[PBEsol ΔSCF on r2SCAN+rVV10 geometries] bare RuAl(110), C atom (bonded to 3 H and N; one of 3 alike) of intact adsorbed NMe3, coverage 1.00 per nm² (remark: not checked against measurements): core-level C 1s binding-energy shift (relative to C bonded to 3 H and N in gaseous NMe3, after adding the adsorbate-free surface's work function) = -0.80 eV
[RPBE ΔSCF on r2SCAN+rVV10 geometries] Ru(0001) with one hcp-bound O atom per four top-layer Ru atoms (2×2 periodicity), C atom (bonded to 3 H and Ga; C-Ga 2.03 Å) of intact adsorbed GaMe3, coverage 0.99 per nm² (remark: not checked against measurements; at best metastable, as a reacted form is lower): shift in carbon 1s binding energy from that of carbon bonded to 3 H and Ga in trimethylgallium vapour, on adding the work function of the surface without the adsorbate = -1.69 eV